Calculated properties

At the r²SCAN level, LuSc3O6 (#1) shows a theoretical energy gap of 4.5 eV.
According to r2SCAN+U, neodymium orthoferrite (#62) has a G of 86 GPa and a modulus of elasticity of 222 GPa.
According to r²SCAN, MnAu6Zn (#54) (remark: the magnetic order is undecided) has a maximum local magnetic moment of 4.33 μB, a saturation magnetization of 0.39 T, a Fermi-level spin polarization magnitude of 7 % and an energy of the lowest non-ferromagnetic order relative to the ferromagnetic state of 1 meV per magnetic atom.
According to r2SCAN+rVV10, CdAl2SnAs4 (#121) has a density of 4.83 g/cm3, a decomposition energy ΔEd (compound minus competing phases) of 15 meV atom⁻¹ and a cohesive energy Ec of 3.45 eV atom⁻¹.
Measurements on CdTe (F-43m) find a formation enthalpy of -24.3 kcal/mol (298 K). According to r2SCAN+rVV10, CdTe (P6422) has a formation enthalpy of -0.4 eV atom⁻¹.
According to r2SCAN+rVV10, Ti3AuSb5 (P4/mbm) has a formation enthalpy of -0.3 eV atom⁻¹.
At the r2SCAN+rVV10 level, Mg5P3 (#166) shows a density of 2.30 g/cm3, a decomposition energy ΔEd (compound minus competing phases) of 152 meV atom⁻¹, a cohesive energy Ec of 3.08 eV atom⁻¹ and a density of states at the Fermi level of 0.30 per eV per atom.
At the r2SCAN+rVV10 level, Bi2WO7 (#5) shows a formation enthalpy of -1.6 eV atom⁻¹.
According to r2SCAN+U, ZnCo2HfO6 (#12) has a density of 7.27 g/cm3 and a decomposition energy ΔEd (compound minus competing phases) of 127 meV atom⁻¹.
According to r²SCAN, BaY3InSi2 (#62) has a V/N of 28 Å^3/atom.
According to r²SCAN, Ti2MoCrB8 (R3m) has a bulk modulus of 264 GPa.
At the r2SCAN+U level, YCrO3 (Pnma) shows a formation enthalpy of -3.2 eV atom⁻¹.
According to r2SCAN+U, MnPoO3 (Pnma) has a μ_0M of the weak FM component of 25.2 mT.
According to r²SCAN, Lu3Ni3Bi4 (#220) has a G of 24 GPa and a modulus of elasticity of 65 GPa.
At the r2SCAN+rVV10 level, Co2Zn3Sb4 (#12) shows a V/N of 19 Å^3/atom.
According to r²SCAN, AlTi4Mo16Se12S20 (P-43m) has a theoretical energy gap of 0.1 eV.